Calculated properties

We ran r2SCAN on r2SCAN+rVV10 geometries on a Cl atom (in Cl2Si; bonded to Si; one of 2 alike) of reacted SiH2Cl2 (split into Cl2Si (on Co) and 2 × H (on Co)) on Co(0001) (clean surface) (areal coverage of 1.19 per square nanometer) (remark: other products may be lower) and found that its Q_Bader of Cl (ground state) is -0.74 e, its q_Bader(Cl) with the core hole (hole charge included) is -0.07 e, its adsorbate's uptake of Bader electrons in response to core ionisation (overstates the charge transfer) is 0.77 and its CLS_max − CLS_min for Cl 2p3/2 over like atoms (initial state) is 0.12 eV.
When 4H-SiC(0001), with one H on each top Si atom is calculated with r2SCAN+rVV10 (remark: a thin slab's edges, which may be those of its other face), the VBM vs. vacuum is -6.14 eV and the CBM energy relative to vacuum is -3.30 eV.
We ran optB88-vdW//rev-vdW-DF2 on Al(CH2CHCH2)Cl2 adsorbed on the Al/Co-terminated CoAl(110) surface (remark: the same calculation in rev-vdW-DF2 missed its lab check; some starts fell apart, so it may be short-lived) and found that its adsorption energy E_ads (negative = bound) is -2.84 eV and its formation energy relative to Al(s), CH4(g), HCl(g) and H2(g) is -1.88 eV.
When the band of the symmetric N-H stretch of weakly hydrogen-bonded NH2 bonded to Si (3 modes per cell) at the reacting site before the step N-H* + HfCp(NMe2)3 → N-Hf(C5H5)(NMe2)2* + HNMe2 on β-Si3N4(0001) with surface densities of 6.0 nm⁻² for NH2 and 6.0 nm⁻² for NH (simulation cell of 1.5 nm²) is calculated with r2SCAN+rVV10 (remark: such values missed their lab check in r2SCAN+rVV10; rough for a hydrogen-bonded group), the anharmonic wavenumber ν̃_anh (Morse approximation) is 3339 cm⁻¹.
We ran scalar-relativistic r2SCAN on an isolated system of one neutral manganese atom and one neutral molybdenum atom (lowest electronic state found, relative to the separated-atom limit) (remark: not checked against measurements) and found that its V(r = 1.2 Å) is 31.35 eV, its V(r = 1.3 Å) is 16.93 eV, its V(r = 1.4 Å) is 8.529 eV, its V(r = 1.5 Å) is 3.954 eV, its V(r = 1.6 Å) is 1.662 eV and its V(r = 1.8 Å) is 0.212 eV.
When an O atom (neighbours In at 2.03 Å (which has 5 O), In at 2.19 Å (6 O), In at 2.21 Å (6 O), In at 2.22 Å (5 O); 2.58 Å from the defect) at an O vacancy (charge +2; the missing O was bonded to 4 In; nearest metals In at 1.9 Å, In at 2.3 Å, In at 2.6 Å, In at 2.8 Å and In at 3.0 Å) in non-crystalline In2O3 is calculated with r2SCAN with half a core hole (remark: such values missed their lab check; a learned potential made the glass), the chemical shift of the O K absorption edge onset vs. the same atom with the defect absent is -0.19 eV and the O K-edge XANES centroid shift (same atom, with defect minus without) is -0.40 eV.
When Re segregated at the Σ7 (21-30)[0001] symmetric tilt grain boundary in hcp Ru (most energetically favourable site, 1 impurity atom per 0.61 nm²) is calculated with r2SCAN, the nearest Ru neighbor distance of the Re solute is 2.59 Å, the net atomic charge of the Re solute (Bader) is 0.31 e and the Voronoi volume of the Re solute is 14.3 Å3.
When gaseous InFI2⁺ (doublet, cation of: fluorodiiodoindium) is calculated with ωB97X-D3(BJ), the Hirshfeld charge q(In) is 0.81 e, the Hirshfeld charge q(F) is -0.27 e, the Hirshfeld charge on each I atom is 0.23 e, the unpaired spin population on indium from Hirshfeld analysis is 0.01, the unpaired spin population on fluorine from Hirshfeld analysis is 0.00 and the Hirshfeld Nα − Nβ for each I atom is 0.49.
We ran HSE06 on r2SCAN geometries on an O atom (bonded to 3 In and 1 Ga; to 2 In and 1 Ga without the defect; 2.81 Å from the defect) at an O vacancy holding one H (charge +1; as H on metal; the missing O was bonded to 4 In; nearest metals In at 2.1 Å, In at 2.2 Å, In at 2.3 Å, Ga at 3.3 Å and In at 3.6 Å) in a-InGaO (In:Ga = 1:2) (remark: such values missed their lab check; a learned potential made the glass) and found that its ¹⁷O quadrupole coupling constant (C_Q) is 5.67 MHz.
We ran r2SCAN on an O atom (bonded to 2 Ga and 1 Zn; 3.05 Å from the defect) at an O vacancy (charge +2; the missing O was bonded to 1 Ga and 2 Zn; nearest metals Ga at 1.8 Å, Zn at 2.1 Å, Zn at 2.2 Å, Ga at 3.2 Å and Zn at 3.5 Å) in amorphous Ga-Zn oxide (Ga:Zn = 1:1) (remark: such values missed their lab check; a learned potential made the glass) and found that its ¹⁷O quadrupole coupling constant (C_Q) is 5.36 MHz and its electric-field-gradient (EFG) asymmetry η is 0.14.
When the Ru interstitial in anatase (TiO2) is calculated with DD-RSH-CAM (remark: a lower state may be missing; the guest may have taken a host atom's site; this method missed its lab check on levels), the spectral width of the emission at T = 300 K (e⁻ capture, initial q = +5) is 0.66 eV.
When V_N near the Al0.5Ga0.5N/GaN(0001) interface, with the Al0.5Ga0.5N pseudomorphic (Al0.5Ga0.5N side of interface 1, which is the Ga-polar (0001) face of GaN, 1.0 Å in, 1 Al + 3 Ga nearest neighbours) is calculated with TASK (remark: one site in one model; a metastable level in HSE06; the same calculation in HSE06 missed its lab check), the +3/+2 CTL relative to the GaN VBM is 0.04 eV.
When wurtzite AlN with Si on 4.17% of the cation sites and C on 4.17% of the anion sites (zero pressure, one Al46Si2C2N46 SQS) is calculated with r2SCAN+rVV10, the average volume per cation is 20.75 Å3, the c/a ratio is 1.603 and the mean wurtzite u value is 0.3817.
We ran transition-state theory on HSE06-D3(BJ)//r2SCAN+rVV10 on the reaction OH* + PhCOOH → C7H5O2* + H2O (PhCOOH = benzoic acid) on a-SiO2 (4.1 OH/nm²) (lateral cell area 1.45 nm², under 10 Pa of gas) (remark: r2SCAN+rVV10 missed its lab check on sticking probabilities; an unconfirmed saddle; one patch of a glass that a learned potential made; the slab has a lower form; with estimated vibrations) and found that its Arrhenius activation energy of the surface reaction starting from the adsorbed state at 250 °C is 1.27 eV, its log10 of the rate constant from the adsorbed state in s⁻¹ at 250 °C is 2.3, its log10 of the back-reaction rate constant in s⁻¹ at 250 °C is 6.3 and its log10 of the reactive sticking probability at 250 °C is -3.1.
When the bound vacancy–phosphorus pair in cubic Cu (space group Fm-3m) (relative to the vacancy-free host, P adjacent to 12 Cu, PH3 as P source and H2 as by-product) is calculated with r2SCAN (remark: not checked against measurements), the E_sol (no ZPE) is 0.07 eV and the E_sol (with ZPE) is -0.13 eV.
We ran r2SCAN on W-site Si at the commensurate tetragonal WSi2(110)/TiN(111) heterointerface, Ti-terminated on the TiN side (substituting on the most open W site, one antisite atom per 0.71 nm², matched at 4:9 surface cells, rotated by 0.2°, TiN strained by 1.2% and 0.4%) (remark: not checked against measurements; an idealized interface, with no sites tried inside the TiN) and found that its ΔE_seg from a substitutional site in bulk WSi2 (negative = attractive) is -4.19 eV.
When the reaction [Zr(OH)4(H2O)2] + NH3 ⇌ [Zr(NH3)(OH)4(H2O)] + H2O in aqueous solution is calculated with ωB97M-V/C-PCM//B3LYP-D4 with no outer waters (remark: not checked against measurements, and ωB97M-V/SMD's mean absolute error on binding constants is 8.1 log units), the log10(Keq) at T = 25 °C is 2.1.
We ran RPBE on a S substitutional on Ni in B2 AlNi (remark: not checked against measurements) and found that its one third of the trace of the isotropic elastic dipole tensor, Tr(P)/3 (positive if the defect expands the lattice) is 6.8 eV.
When the gas-phase dissociation Ni(CO)3(PMe3)⁺ → Ni(CO)2(PMe3)⁺ + CO is calculated with ωB97M-V//ωB97X-D3(BJ) (remark: not checked against measurements; far from the other functionals; the double hybrid and the other functionals disagree), the energy of dissociation at 0 K is 0.71 eV.
When one He atom in hydrogen-free a-SiOC containing 9 at.% carbon (Si42C10O64 cell) is calculated with r2SCAN on r2SCAN+rVV10 geometries (remark: not checked against measurements; the glass is a bond-switching model), the insertion energy at the most favorable site (from the gas phase, negative when bound, median across 5 cells) is 0.00 eV.
When tetragonal (P42/nmc) HfO2 with Gd on 6.25% of the cation sites, Ce on 3.12% of the cation sites and compensating vacancies on 1.56% of the O sites (stress-free, one quasi-random Hf29Gd2CeO63 cell) is calculated with r2SCAN+rVV10, the effective coordination number of Gd is 7.8, the mean Gd bond length is 2.350 Å, the effective coordination number of Hf is 6.6, the mean Hf bond length is 2.133 Å, the effective coordination number of Ce is 7.8 and the mean Ce bond length is 2.321 Å.
When Al replacing one Ni atom at a depth of 0.7 Å in Ni-terminated δ-Ni2Si(100) (Al relaxes to an off-site position, axes chosen so that b < a < c) is calculated with BEEF-vdW on rescaled rev-vdW-DF2 geometries (remark: the same calculation in rev-vdW-DF2 missed its lab check on pure metals; the clean slab may be magnetic), the energy to replace one nickel atom with aluminum, using solid aluminum and ferromagnetic solid nickel as reservoirs is 0.18 eV.
When the gas-phase reaction [AlHMe2]2 → 2 AlHMe2 is calculated with a collision-limit estimate on PBE0-D3(BJ) (remark: not checked against measurements), the upper bound on log10(k∞/s⁻¹) at 200 °C is 2.5, the upper bound on log10(k∞/s⁻¹) at 300 °C is 5.4 and the upper bound on log10(k∞/s⁻¹) at 400 °C is 7.4.
We ran LC-ωPBE-D3(BJ)/SMD//B3LYP-D4 with no outer waters on the aqueous conversion of [Sn(HPO4)(OH)4(H2O)]²⁻ (octahedral, singlet, ligand bound by 1 phosphoryl O, protonated at phosphoryl O) to [Sn(HPO4)(OH)4]²⁻ (octahedral, singlet, ligand bound by 2 phosphoryl O, protonated at phosphoryl O) (balanced by liquid water; ligand, in any protonation state: phosphate) (remark: not checked against measurements) and found that its standard free energy change ΔG° at 25 °C is 4.2 kJ/mol.